compound	symmetry	case	theory	remark	result
AlInP2	#115	indium-site silicon	HSE06	this method missed its lab check	maximum stable charge state 1 e; lowest stable net charge 0.00 e
GaP (gallium monophosphide)	-	gallium-site silicon neighboring a gallium monovacancy, charge -1, spin 1/2, about C1 symmetry, nucleus: P with 3 Ga at 2.31 to 2.33 Å, 3.63 Å from the atom with the most spin	HSE06	-	N↑ − N↓ in the atom's Voronoi cell 0.020 electrons; N_s↑ − N_s↓ in the atom's PAW sphere 0.002 electrons; p contribution to the site's PAW-sphere spin magnetisation 0.010 electrons; integrated d spin density inside the atomic PAW sphere 0.001 electrons
[Ce(CHO2)(H2O)7]²⁺ in aqueous solution	-	dodecahedral, doublet, ligand bound by 1 carboxyl O; ligand, in any protonation state: formate	ωB97M-V/SMD//B3LYP-D4 with 12 explicit outer waters	-	net intrinsic atomic orbital charge of the outer-sphere water molecules 0.55 e
a Si vacancy near the interface of HfO2/SiO2 on Si0.75Ge0.25(001) strained to Si	-	1.6 Å into the Si0.75Ge0.25 from interface 4, the lower (001) face of Si0.75Ge0.25 against SiO2, at a site bonded to 4 Si	HSE06	one site in one model; the defect moves or rebonds away from this site; includes a wider rearrangement of the stack; not converged with the cell's size; this method missed its lab check	disproportionation energy U_eff for 2 D^q → D^(q+1) + D^(q−1), q = +1 -0.18 eV; disproportionation energy U_eff for 2 D^q → D^(q+1) + D^(q−1), q = 0 0.85 eV
hexagonal La2O3, clean (0001) surface	-	ordered monolayer of the carboxylic acid C13H26O2 (R-COOH → RCOO* + H*, R = dodecyl, H* on a surface anion), 2.99 molecules per square nanometre, with 2 in the computational cell	BEEF-vdW on rev-vdW-DF2 geometries	not checked against measurements; includes a rearrangement of the surface	grafting energy per molecule from the vapour onto the ungrafted surface (favourable when negative) -2.31 eV
pristine amorphous Al2O3	-	etch step *AlBr + HBr(g) → *AlBr-Br + H (on 1 Br) (HBr splitting its H-Br bond; once the site has reacted with 1 HBr), site Al initially bonded to O (1.71 Å), O (1.79 Å), O (1.82 Å) and Br (2.27 Å), 1.11 nm² cell	r2SCAN+rVV10	one patch of a glass that a learned potential made; charges from the smooth valence density	summed Bader partial charge of the atoms supplied by the gas (transition state) -0.12 e
sinoite (disilicon dinitride oxide)	-	silicon-site aluminum neighboring silicon-site aluminum, charge -1, spin 1/2, about C1 symmetry, nucleus: Si with 1 O at 1.62 Å and 3 N at 1.71 to 1.73 Å, 1.73 Å from the atom with the most spin	HSE06	-	N↑ − N↓ in the atom's Voronoi cell 0.005 electrons; N_s↑ − N_s↓ in the atom's PAW sphere -0.004 electrons; p contribution to the site's PAW-sphere spin magnetisation -0.008 electrons; integrated d spin density inside the atomic PAW sphere 0.007 electrons
amorphous mixed oxide of indium, gallium and zinc in the atomic proportions 1:3:6	-	O atom (bonded to 2 Ga and 2 Zn; to 2 Ga and 1 Zn without the defect; 2.80 Å from the defect) at an O vacancy (charge 0; the missing O was bonded to 2 Ga and 1 Zn; nearest metals Ga at 1.0 Å, Ga at 2.0 Å, Zn at 2.4 Å, Zn at 3.1 Å and Zn at 3.6 Å)	LAK on r2SCAN geometries	such values missed their lab check; a learned potential made the glass	¹⁷O quadrupole coupling C_Q (eQV_zz/h) -3.72 MHz
rhombohedral LaAlO3	R-3c	interstitial W	r2SCAN	the spin is unsure; a lower state may be missing; the guest may have taken a host atom's site	unpaired-spin count for q = +6 0.0; unpaired-spin count for q = +5 1; on-site magnetic moment of W in the +5 charge state, integrated over the PAW sphere 0.75 μ_B
Cl_O in low-density a-InGaZnO4 (5.24 g/cm³)	-	at an O position whose bonds measured 1.86 and 1.90 Å to Ga and 2.03 and 2.27 Å to Zn before the defect was created	DD-PBE0	a learned potential made the glass; not checked against measurements; one site in one model; one of its charges may have a lower form; the ion has left its site, so it's more like an interstitial near a neutral vacancy; it settled at another place or with other bonds; includes a lasting rearrangement of the glass; a lower form of another sort isn't counted	charge-state transition level (+1/−1) under the CBM 0.02 eV
zero-bias junction of w-Al0.67Sc0.33N(0001) with Ti-terminated TiN(111) on both sides	-	8 cation planes thick, ordered alloy with zigzag chains of the rarer cation, rock-salt TiN strained to fit the film, single domain, with Ga in place of all the outermost cations at its top interface, polarized away from the top interface	RPBE on r2SCAN+rVV10 geometries	not checked against measurements; the electrode is strained by up to 5.6%; an interface reacted; carriers spilled into the film in r2SCAN+rVV10, so barriers and fields reflect a pinned band edge, not the interface	out-of-plane electric field E_z inside the film (negative if antiparallel to P) 14.0 MV/cm
gaseous [LiBr]2	-	name: lithium bromide dimer	G0W0@ωB97X-D3(BJ)//ωB97X-D3(BJ)	not checked against measurements	negative of the energy of occupied level 2 relative to vacuum, counted from the highest, degenerate levels grouped 10.4 eV; negative of the energy of occupied level 3 relative to vacuum, counted from the highest, degenerate levels grouped 10.5 eV; negative of the energy of occupied level 4 relative to vacuum, counted from the highest, degenerate levels grouped 10.7 eV; negative of the energy of occupied level 5 relative to vacuum, counted from the highest, degenerate levels grouped 11.5 eV; negative of the energy of occupied level 6 relative to vacuum, counted from the highest, degenerate levels grouped 22.8 eV
Ge dangling bond (backed by three Ge) with added OH near the HfO2/Ge(001) interface	-	interface 2 (lower Ge(001) face in contact with HfO2), 0.6 Å into the Ge	r2SCAN	one site in one model; shallow levels aren't counted; a lower structure may be missing; the passivant also bonds to other atoms; a nearby site is lower; a lower state of another sort isn't counted; its depth differs with its charge	stable charge state throughout the Ge band gap 0.00 e
hydroxylated m-HfO2(-111) with 2.3 terminal and 2.3 bridging OH groups per nm²	-	band of the skeletal bend at C bonded to Mo and O (mixed with the skeletal bend at Mo bonded to five C and O; skeletal bend at O bonded to C and Hf; the 4th highest in wavenumber of 4 such; one mode per cell) at the reacting site after the step Mo(CO)6 → Mo(CO)5* + CO, cell area 1.3 nm²	rev-vdW-DF2	such values missed their lab check in r2SCAN+rVV10; the product may have lower forms	harmonic frequency 324 cm⁻¹
the reaction Ni(CH2CHCH2)2* → Ni(CH2CHCH2)* + CH2CHCH2* on Al/Ni-terminated NiAl(110) precovered with 2.1 CH2CHCH2 per nm²	-	0.94 nm² cell	harmonic transition-state theory on optB88-vdW//rev-vdW-DF2	the same calculation in rev-vdW-DF2 missed its lab check on clean surfaces' barriers; may be too fast, as any rise to the separated fragments isn't counted	200 °C forward rate constant, log10(k/s⁻¹) 10.4; 300 °C forward rate constant, log10(k/s⁻¹) 11.0; 400 °C forward rate constant, log10(k/s⁻¹) 11.4; log10 of the reactive sticking coefficient at 300 °C, neglecting site blocking by the layer -0.1
gas-phase protolysis Co(acac)2 + (CH3)2NNH2 → Co(CH3N(CH3)NH)(acac) + Hacac	-	Hacac: acetylacetone (enol), acac: acetylacetonate	ωB97M-V//ωB97X-D3(BJ)	this method missed its lab check on transition metals' reaction enthalpies; a ground state's spin is unsure	enthalpy of reaction at 298 K 132.6 kJ mol⁻¹; Gibbs free energy of reaction at 100 °C and 1 bar 122.2 kJ mol⁻¹; Gibbs free energy of reaction at 200 °C and 1 bar 119.4 kJ mol⁻¹; Gibbs free energy of reaction at 300 °C and 1 bar 116.6 kJ mol⁻¹; Gibbs free energy of reaction at 400 °C and 1 bar 113.8 kJ mol⁻¹
extra carbon atom in an interstitial position near the SiO2/SiC(1-100) boundary (4H polytype)	-	1.0 Å into the amorphous SiO2 from interface 2, bonded to 1 C + 3 Si at charge +2, bonded to 1 C + 2 Si at charge -2, Fermi level at the VBM of 4H-SiC, against graphite	HSE06	one site in one model; includes a wider rearrangement of the stack; the defect moves or rebonds away from this site; not converged with the cell's size; not checked against measurements	formation energy (q = 0) 1.16 eV
the gas-phase protolysis Ni(EtCp)2 + CH3OH → Ni(CH3O)(EtCp) + EtCpH	-	EtCpH: 1-ethylcyclopentadiene	PW6B95-D3(BJ)//ωB97X-D3(BJ)	the same calculation in ωB97M-V missed its lab check on activation energies; the saddle lies below the separated products	TS enthalpy relative to isolated reactants (triplet surface, T = 298 K) 90.3 kJ mol⁻¹
h-BN monolayer (free-standing) with a four-atom hole from one N and its three neighbours, 6 rim atoms each holding one H, plus one Si atom	-	-	transition-state theory on HSE06-D3(BJ) on r2SCAN+rVV10 geometries	not checked against measurements; the atom probably desorbs more easily than it passes; assumes that the spin changes freely; rough, by a factor of ten or more; no tunnelling	common logarithm of the rate per second of passage over the barrier through the sheet, from where it lands, at 25 °C -9.1; common logarithm of the rate per second of passage over the barrier through the sheet, from where it lands, at 400 °C 2.6
O-vacancy defect close to the Al2O3 (amorphous)/SnO(001) heterointerface	-	2.8 Å into the SnO from interface 2, site bonded to 4 Sn	HSE06+D3(BJ)	one site in one model; one charge is only metastable; this method missed its lab check	trap energy E_T − E_V for the +1/0 transition, with respect to the SnO valence band -0.01 eV; E_C − E_t (+1/0, SnO) 0.25 eV; +1/0 trap level above the valence band edge of amorphous Al2O3 3.29 eV; E_c − E(+1/0), amorphous Al2O3 2.15 eV
β-Si3N4(0001) with 6.0 OH and 6.0 NH per nm²	-	band of the bend of OH bonded to Si (3 modes per cell) at the reacting site after the step O-H* + Hf(NMe2)4 → O-Hf(NMe2)3* + HNMe2, 1.5 nm² cell	PBEsol	such values missed their lab check in r2SCAN+rVV10; the product may have lower forms	mean harmonic wavenumber weighted by IR intensity 1077 cm⁻¹
Cl interstitial in amorphous In-Ga-Zn-O (In:Ga:Zn = 1:1:2)	-	charge -1, as a chloride ion, with Cl bonded to Zn at 2.34 Å, Zn at 2.38 Å	r2SCAN	a learned potential made the glass	highest harmonic vibrational frequency of the defect atoms (host fixed) 254 cm⁻¹; Bader charge on that Cl atom -0.65 e
Si(100)-(2×1), with one H on each dimer atom	-	band of the C-H stretch of CH bonded to two C (4 modes per cell) at the reacting site after the step Si-H* + CoCp2 → Si-C5H5* + CoH(C5H5), 1.2 nm² cell	PBEsol	the product may have lower forms	⟨d⟩ of the stretching bonds 1.093 Å
amorphous In-Ga oxide (In:Ga = 1:1)	-	Ga atom (neighbours O at 1.81, 1.86 and 1.91 Å; H at 1.54 Å; nearest metal Ga at 2.95 Å; 1.54 Å from the defect) at an O vacancy with one H 3.2 Å away (charge -1; as H on metal; the missing O was bonded to 1 In and 2 Ga; the metals nearest to the vacant site are In at 1.7 Å, Ga at 1.7 Å, Ga at 2.2 Å, Ga at 2.6 Å and Ga at 3.5 Å)	r2SCAN ΔSCF	not checked against measurements; a learned potential made the glass; metals trap two of the electrons, and in HSE06 such forms are almost never as stable as charge +1; includes a lasting rearrangement of the glass; without the cell's charged background, about 0.2 eV higher per unit of positive charge	Ga 2p BE shift vs. mean Ga BE of the defect-free film -0.40 eV